Crystal  Space group  Method  net spin moment [μB/atom]
U2O2Cl5  #65  HSE06+SOC  0.3